Calculated properties

| crystal | space group | method | result |
|---|---|---|---|
| Rh3Ni3S8 | R-3m | r²SCAN | average QTAIM atomic volume of Ni 11.7 Å3; average QTAIM atomic volume of Rh 13.5 Å3; average QTAIM atomic volume of S 18.5 Å3 |
| TlGeCl2F | P2_1/m | r²SCAN+rVV10 | average QTAIM atomic volume of Tl 31.5 Å3; average QTAIM atomic volume of Ge 20.3 Å3; average QTAIM atomic volume of Cl 30.9 Å3; average QTAIM atomic volume of F 18.0 Å3 |